First-principles data

| Formula | Symmetry | System | Method | Remark | Result |
|---|---|---|---|---|---|
| Nb2SnC MAX phase | P63/mmc | r2SCAN structure | LAK | - | ballistic conductance per unit area across the (0001) plane 0.448 ×10¹⁵ S/m²; ballistic conductance per unit area across the (101̄0) plane 0.710 ×10¹⁵ S/m²; ballistic conductance per unit area across the (112̄0) plane 0.695 ×10¹⁵ S/m²; ballistic conductance per unit area across the (101̄1) plane 0.703 ×10¹⁵ S/m² |
| C-type Dy₂O₃ | - | Clᵢ | r²SCAN with HSE06 band edges | a lower state may be missing | q_max (stable charge states) 1 e |
| CF₃⁻ + HCO channel of dissociative attachment to CF₃CHO in the gas phase | - | parent molecule: trifluoroacetaldehyde | PBE0-D3(BJ)//ωB97X-D3(BJ) | not checked against measurements | thermochemical reaction threshold ΔE(0 K) 1.88 eV |
| non-crystalline In-Ga oxide of metal composition In:Ga = 1:1 | - | Ga atom (bonded to 5 O; 3.48 Å from the defect) at an O vacancy holding two H (charge 0; as two H on metals; the missing O was bonded to 1 In and 2 Ga; nearest metals Ga at 1.9 Å, Ga at 2.0 Å, In at 2.2 Å, In at 3.2 Å and Ga at 3.2 Å) | HSE06 on r²SCAN geometries | such values missed their lab check; a learned potential made the glass | ⁷¹Ga NMR quadrupolar coupling parameter C_Q -25.9 MHz |
| sphalerite-type GaN with La occupying 25% of the cation sublattice | - | fully relaxed Ga₃₆La₁₂N₄₈ supercell, one special quasi-random structure | r2SCAN meta-GGA | not checked against measurements; sensitive to the k-mesh or electronic state | relative energy (wurtzite phase = 0) 72.9 meV per formula unit |
| Cl loss from SiCl₂* to give SiCl* and Cl* on the Si-terminated (111) facet of C54-type TiSi₂ already carrying 17.6 Si adatoms per nm² | - | periodic surface cell of 1.36 square nanometres | harmonic transition-state theory on RPBE//rev-vdW-DF2 | the surface itself rearranges; the layer rearranges into a lower form than its reference; the layer has a lower arrangement that the search missed; the search may have missed a lower arrangement of the layer | log10 of the forward rate coefficient in s⁻¹ at 200 °C 2.7; log10 of the forward rate coefficient in s⁻¹ at 300 °C 4.5; log10 of the forward rate coefficient in s⁻¹ at 400 °C 5.7 |
| CH₃CH(CH₂)CH₃ adsorbed on Al/Rh-terminated RhAl(110) | - | periodic surface cell of 1.01 square nanometres | rev-vdW-DF2 | - | eΦ at an adsorbate coverage of 4.9 per nm² 4.12 eV; average Bader charge per adsorbate at a coverage of 4.9 nm⁻² -0.30 e; eΦ at an adsorbate coverage of 5.9 per nm² 4.03 eV; average Bader charge per adsorbate at a coverage of 5.9 nm⁻² -0.30 e |
| hydrogen-free a-SiOC containing 9 at.% carbon (Si₄₂C₁₀O₆₄ cell) | - | one H2O molecule, bottleneck geometry for a single cell: centre to nearest atom of the empty glass 2.36 Å, ring composition 9 Si and 9 O, shortest guest–glass separation H···O 1.71 Å | rev-vdW-DF2 on r²SCAN+rVV10 geometries | not checked against measurements; the glass is a bond-switching model; for the intact gas, which may also react with the glass | bottleneck energy of the easiest permeation path through the glass, relative to the permeant in vacuum 0.15 eV; migration energy Em (deepest site to the peak of the lowest-barrier path across the glass) 0.91 eV |
| Hf₀.₅Zr₀.₅O₂ (polar orthorhombic Pca2₁) doped with Gd on 6.25% of the cation sublattice and charge-balanced by vacancies on 1.56% of O sites | - | (001) film biaxially strained by 0%, one Hf₁₅Zr₁₅Gd₂O₆₃ SQS, P reversal in 32 f.u., lowest path found, path unconstrained | r²SCAN+rVV10 | not checked against measurements; the path passes a structure below both polar states | polarization switching barrier 33.7 meV per formula unit |
| pristine ruthenium (0001) substrate | - | C atom (in C9H15Pt; bonded to 3 C and Pt) of the adsorbed product of the step Pt(MeCp)Me3 → C9H15Pt* + H* (Pt(MeCp)Me3 dissociates at a C-H bond of the ring's methyl), surface coverage 0.99 nm⁻² | RPBE ΔSCF on r²SCAN+rVV10 geometries | not checked against measurements; the product may have lower forms | core-level C 1s binding-energy shift (relative to C bonded to 3 C and Pt in gaseous Pt(MeCp)Me3, after adding the adsorbate-free surface's work function) -0.20 eV |
| an As dangling bond (backed by two Ga) near the interface of Al2O3 on As-terminated GaAs(001) | - | 0.7 Å into the GaAs from interface 1, the upper As-terminated (001) face of GaAs against Al2O3 | r2SCAN meta-GGA | one site in one model; a metastable level in HSE06; the same calculation in HSE06 failed its lab check on Si and SiC | (+1/0) charge transition level above the VBM of GaAs 0.73 eV; (0/-1) charge transition level above the VBM of GaAs 0.46 eV |
| clean, unfunctionalized surface of amorphous HfO₂ | - | reaction HfCl4 → HfCl3* + Cl*, 1.19 nm² periodic slab model | HSE06-D3(BJ)//r²SCAN+rVV10 | not checked against measurements; one patch of a glass that a learned potential made; other bonds change too | reaction energy with the products still adsorbed, referenced to the separated reactants -4.26 eV |
| NiSi₂/Cl/NiSi₂ stack (fluorite (111) leads, both Si-terminated, 8 Cl atoms/nm²) | - | bottom-up layer sequence, 0° between close-packed rows, leads aligned with one another | r²SCAN + Landauer transport | this method missed its lab check on sharp joins of pure metals; an idealized interface | specific resistance 55.0 fΩ m²; average electron reflection coefficient 96.9 %; Landauer conductance per unit area 0.01763 ×10¹⁵ S/m² |
| adsorbate-free Si₀.₇₅Ge₀.₂₅(001)-(2×1) with its in-plane lattice constrained to that of Si (−1.0%) | - | reaction PH3(g) → PH2* + H* (dissociative adsorption) at the two atoms of one dimer (bare Ge and bare Ge), 2.36 nm² simulation cell | r²SCAN+rVV10 | not checked against measurements; one random arrangement of the alloy; the adsorbed state is at another site | E_ads before reaction (negative = bound) -1.28 eV |
| N-incorporated SiO₂ on the polar surfaces of 4H-SiC | - | O atom (bonded to 2 Si at 1.62 to 1.64 Å with an angle of 134°; 6.0 Å into the amorphous SiO2 from the interface at the C face (000-1) of 4H-SiC) in a stack | r²SCAN ΔSCF on HSE06 geometries | atoms' shifts narrowly missed their lab check; one small model of the interface | O 1s core-level shift with respect to the mean binding energy in the a-SiO₂ interior 0.12 eV |
| CH₂CH₂CCCHCHC* dissociation to CHCH₂CCCHCHC* + H* at the (211) surface of iridium | - | - | harmonic transition-state theory on RPBE//rev-vdW-DF2 | - | log10 of the forward rate coefficient in s⁻¹ at 200 °C 11.2; log10 of the forward rate coefficient in s⁻¹ at 300 °C 11.5; log10 of the forward rate coefficient in s⁻¹ at 400 °C 11.8; log10 of the reverse rate constant in s⁻¹ at 300 °C, per site at unit coverages 7.3 |
| RuAl | Pm3̄m | suspended (110)-oriented film, 2.95 nm in thickness,, 14-layer slab | r2SCAN meta-GGA | not checked against measurements; magnetic here, unlike the bulk, perhaps spuriously | per-atom excess energy E_exc vs. bulk (0 K) 0.137 eV per atom; excess energy per unit nominal surface area at 0 K 2.45 J m⁻² |
| short-circuited CoSi₂(111)/Al₀.₇₅Y₀.₂₅N(0001)/CoSi₂(111) capacitor with a wurtzite film and Si-terminated electrodes | - | 8 cation planes thick, ordered alloy with zigzag chains of the rarer cation, fluorite-type CoSi2 strained to fit the film, abrupt single-domain model, planes counted from the interface that the polarization points away from | r²SCAN+rVV10 | not checked against measurements; an electrode reconstructed | mean cation Bader charge q_Bader in cation plane 1 2.28 e; mean cation Bader charge q_Bader in cation plane 2 2.28 e; mean cation Bader charge q_Bader in cation plane 3 2.28 e; mean cation Bader charge q_Bader in cation plane 4 2.28 e; mean cation Bader charge q_Bader in cation plane 5 2.28 e; mean cation Bader charge q_Bader in cation plane 6 2.28 e |
| SiO₂ (amorphous, densified) | - | one He atom | transition-state theory on r²SCAN on r²SCAN+rVV10 geometries | not checked against measurements; the glass is a bond-switching model; uncertain by an order of magnitude or more; a real film may be far more permeable | base-10 logarithm of the dilute-gas permeability P in mol/(m s Pa) at 25 °C, median across 5 cells -22.9; base-10 logarithm of the dilute-gas permeability P in mol/(m s Pa) at 200 °C, median across 5 cells -19.3; base-10 logarithm of the dilute-gas permeability P in mol/(m s Pa) at 400 °C, median across 5 cells -17.5; base-10 logarithm of the dilute-gas permeability P in mol/(m s Pa) at 900 °C, median across 5 cells -15.7 |
| amorphous indium gallium zinc oxide with an atomic ratio of In:Ga:Zn = 2:1:1 | - | O atom (bonded to 3 In and 1 Zn; 3.52 Å from the defect) at an O vacancy (charge +2; the missing O was bonded to 1 In and 2 Ga; nearest metals In at 2.0 Å, Ga at 2.6 Å, Ga at 2.7 Å, Zn at 3.1 Å and Zn at 3.3 Å) | HSE06 on r²SCAN geometries | such values missed their lab check; a learned potential made the glass | ¹⁷O quadrupole coupling constant (C_Q) 1.67 MHz |
| InGaZnO₄ | P2/m | Va(Ga)–Va(O) pair, Ga and Zn ordered in rows, charge 0, spin 1/2, on the O site with 2 Ga and 2 Zn at a mean 1.99 Å, about C1 symmetry, nucleus: Zn with 4 O at 1.96 to 1.99 Å, 1.99 Å from the atom with the most spin | HSE06 hybrid DFT | the isotropic part lacks core polarization | a_iso(⁶⁷Zn) -16.4 MHz; ⁶⁷Zn dipolar hyperfine coupling T (A∥ = a_iso + 2T) -1.27 MHz |
| AlAs | F-43m | Sb on Al's site at the intrinsic stacking fault on (111), charge 0 | PBEsol on r²SCAN geometries | not checked against measurements | segregation energy at the site closest to the fault plane (negative = bound) -0.225 eV |
| IrSi | Pnma | Si vacancy | r²SCAN + transition-state theory with r²SCAN vibrations | this method missed its lab check on diffusion in compounds; the perfect crystal would probably distort at 0 K; the crystal distorts easily, so it may depend on the cell | log10 of the defect diffusion coefficient along the b axis in cm²/s at 300 °C -12.9 |
| aqueous conversion of [MoO2(C4H5O6)(OH)(H2O)] (distorted octahedral, singlet, ligand bound by 1 alcohol OH and 1 carboxyl O, protonated at alcohol O, carboxyl O and coordinated alcohol O) to [MoO2(C4H5O6)(OH)(H2O)] (octahedral, singlet, ligand bound by 1 alcohol O and 1 carboxyl O, protonated at alcohol O and carboxyl O ×2) | - | ligand, in any protonation state: L-tartrate | PBE0-D3(BJ)/SMD//B3LYP-D4 with no outer waters | not checked against measurements | ΔG° at 25 °C 12.4 kJ mol⁻¹ |